K2MnO6Po (space group Fm-3m) | PBE+U | volumetric mass density: 5.36 g/cc | DOS at EF: 0.62 per eV per atom
LiNaS5Zr2 (space group C2/m) | r²SCAN+rVV10 | volumetric mass density: 3.23 g/cc | cohesive energy Ec: 5.03 eV atom⁻¹
CdLa2Se4 (space group I-42d) | r²SCAN+rVV10 | volumetric mass density: 6.42 g/cc | energy relative to competing phases: 74 meV/atom | cohesive energy Ec: 4.76 eV atom⁻¹; vs observed: CdLa2Se4 (Th3P4 type, I-43d): density = 6.5 g/cm³
CrGaMn2 (space group Fm-3m) | PBEsol | volumetric mass density: 8.47 g/cc | DOS at EF: 0.78 per eV per atom
N2NaTa (space group R-3m) | r²SCAN+rVV10 | volumetric mass density: 8.18 g/cc | energy relative to competing phases: -174 meV/atom | cohesive energy Ec: 5.93 eV atom⁻¹
Ge2Th (space group Cmmm) | r2SCAN | volumetric mass density: 8.88 g/cc | energy relative to competing phases: -50 meV/atom | cohesive energy Ec: 5.24 eV atom⁻¹ | DOS at EF: 0.32 per eV per atom; vs observed: Ge2Th (ZrSi2 type, Cmcm): density = 8.64 g/cm³ (pycnometry)
N2RbTa (space group I-42d) | PBE | volumetric mass density: 6.05 g/cc | energy relative to competing phases: -195 meV/atom | cohesive energy Ec: 5.77 eV atom⁻¹
CuLaPt (space group P63/mmc) | r2SCAN | volumetric mass density: 10.22 g/cc | energy relative to competing phases: 36 meV/atom | cohesive energy Ec: 5.31 eV atom⁻¹ | DOS at EF: 0.59 per eV per atom
AgCl2Cs (space group P2/m) | r2SCAN | volumetric mass density: 3.82 g/cc | energy relative to competing phases: 62 meV/atom
O6TaV2 (space group P42/mnm) | r²SCAN+rVV10 | volumetric mass density: 6.68 g/cc | energy relative to competing phases: 1 meV/atom | cohesive energy Ec: 6.81 eV atom⁻¹ | DOS at EF: 0.32 per eV per atom
KNi3Te3 (space group Immm) | r²SCAN+rVV10 | volumetric mass density: 5.78 g/cc | energy relative to competing phases: 48 meV/atom | cohesive energy Ec: 3.67 eV atom⁻¹ | DOS at EF: 0.44 per eV per atom
FeMnSe2 (space group P42/nmc) | r²SCAN+rVV10 | volumetric mass density: 5.04 g/cc | energy relative to competing phases: 95 meV/atom | cohesive energy Ec: 4.01 eV atom⁻¹
ClNdTe (space group P4/nmm) | PBE | volumetric mass density: 6.15 g/cc | energy relative to competing phases: 9 meV/atom
Ga2Ge4Mn6Sc (space group P6/mmm) | r2SCAN | volumetric mass density: 7.14 g/cc | energy relative to competing phases: 61 meV/atom | cohesive energy Ec: 3.68 eV atom⁻¹ | DOS at EF: 0.45 per eV per atom
CrLaSb2 (space group P4/nmm) | PBE | volumetric mass density: 6.87 g/cc | energy relative to competing phases: 72 meV/atom | cohesive energy Ec: 4.02 eV atom⁻¹ | DOS at EF: 0.51 per eV per atom
C2Mn6NiZn (space group Fm-3m) | r2SCAN | volumetric mass density: 6.56 g/cc | energy relative to competing phases: 65 meV/atom | cohesive energy Ec: 4.15 eV atom⁻¹ | DOS at EF: 0.50 per eV per atom
Gd2PtRh (space group Fm-3m) | r2SCAN | volumetric mass density: 12.08 g/cc | energy relative to competing phases: 51 meV/atom | cohesive energy Ec: 5.77 eV atom⁻¹ | DOS at EF: 0.46 per eV per atom
1T-Cl2V | r²SCAN+rVV10 | volumetric mass density: 3.20 g/cc | energy relative to competing phases: -192 meV/atom | cohesive energy Ec: 4.29 eV atom⁻¹; vs observed: density = 3.09 g/cm³ (293 K), cohesive energy = 3.98 eV per atom (heats of formation)
CuNbS2 (space group P-3m1) | r2SCAN | volumetric mass density: 5.38 g/cc | energy relative to competing phases: 219 meV/atom | cohesive energy Ec: 4.80 eV atom⁻¹ | DOS at EF: 0.47 per eV per atom
AlF4K (space group P4/mmm) | r2SCAN | volumetric mass density: 2.86 g/cc | energy relative to competing phases: 89 meV/atom | cohesive energy Ec: 4.89 eV atom⁻¹
LuCu5 (space group F-43m) | r2SCAN | volumetric mass density: 9.94 g/cc | cohesive energy Ec: 4.15 eV atom⁻¹ | DOS at EF: 0.54 per eV per atom
BaMn(SeO4)2 (space group P321) | r2SCAN | volumetric mass density: 4.18 g/cc | energy relative to competing phases: 132 meV/atom | cohesive energy Ec: 4.26 eV atom⁻¹
Al2Be3C8Si5 (space group P3m1) | r2SCAN | volumetric mass density: 3.04 g/cc | energy relative to competing phases: 55 meV/atom | cohesive energy Ec: 5.94 eV atom⁻¹
I3OSr2 (space group I4/m) | r²SCAN+rVV10 | volumetric mass density: 4.50 g/cc | energy relative to competing phases: 191 meV/atom | cohesive energy Ec: 3.76 eV atom⁻¹ | DOS at EF: 0.47 per eV per atom